Computed values

Cr2RhIr (Pmmm) by r2SCAN -> calculated band gap Eg 0.00 eV
Cs2PCl7 (Fm-3m) by r2SCAN+rVV10 -> calculated band gap Eg 1.28 eV
monoclinic C₆H₅AgN₂O₂S (P2₁/c, no. 14) by r2SCAN+rVV10 -> calculated band gap Eg 2.55 eV
cubic Rb₄CaNp₃O₁₂ (Im3̄m, no. 229) by HSE06 -> calculated band gap Eg 3.57 eV
triclinic (C₄H₈N₁₀)Cl₂·2H₂O (P1̄, no. 2) by HSE06 -> calculated band gap Eg 3.37 eV
monoclinic Ba₂YbAg₅S₆ (C2/m, no. 12) by HSE06 -> calculated band gap Eg 0.83 eV
orthorhombic V₂Fe₃Pt₃ (Pmmm, no. 47) by r2SCAN -> calculated band gap Eg 0.00 eV
orthorhombic Nb₃CuN (Cmcm, no. 63) by r2SCAN -> calculated band gap Eg 0.00 eV
tetragonal MgPd₅Sb (P4/mmm, no. 123) by r2SCAN -> calculated band gap Eg 0.00 eV
rhombohedral Mg₆NbGa₁₂ (R3̄, no. 148) by r2SCAN -> calculated band gap Eg 0.00 eV
orthorhombic Cs₂LiAsS₄ (Cmc2₁, no. 36) by HSE06 -> calculated band gap Eg 2.99 eV
orthorhombic MoP₂O₈ (P2₁2₁2, no. 18) by HSE06 -> calculated band gap Eg 5.21 eV